Simulation summary

formula  symmetry  method  result
Ni2AuZn8  No. 12  r2SCAN  elastic constant (C46) 4.2 GPa
La2RhAl4Ge2  No. 139  r2SCAN  elastic constant (C11) 175 GPa; elastic constant (C12) 41.0 GPa; elastic constant (C13) 44.1 GPa; elastic constant (C33) 164 GPa; elastic constant (C44) 49.6 GPa; elastic constant (C66) 49.4 GPa
Ti3CuN  Pm-3m  r2SCAN  elastic constant (C11) 375 GPa; elastic constant (C12) 86.2 GPa; elastic constant (C44) 92.7 GPa
SrCaCo(PO4)2  No. 2  r2SCAN+U  elastic constant (C45) -1.9 GPa; elastic constant (C46) -1.1 GPa; elastic constant (C56) 2.8 GPa
ScRhPdCu  No. 47  r2SCAN  elastic constant (C44) 93.7 GPa; elastic constant (C55) 84.4 GPa; elastic constant (C66) 86.9 GPa
CoAsP  No. 14  r2SCAN  elastic constant (C44) 115 GPa; elastic constant (C55) 97.7 GPa; elastic constant (C66) 141 GPa; elastic constant (C15) 20.3 GPa; elastic constant (C25) -12.5 GPa; elastic constant (C35) -50.5 GPa
C8H11N4NaO8  No. 2  r2SCAN+rVV10  elastic constant (C11) 33.0 GPa; elastic constant (C12) 13.7 GPa; elastic constant (C13) 14.2 GPa; elastic constant (C22) 32.3 GPa; elastic constant (C23) 24.4 GPa; elastic constant (C33) 62.2 GPa
Na6Hf2O7  No. 2  r2SCAN  elastic constant (C11) 184 GPa; elastic constant (C12) 52.9 GPa; elastic constant (C13) 34.4 GPa; elastic constant (C22) 193 GPa; elastic constant (C23) 37.0 GPa; elastic constant (C33) 153 GPa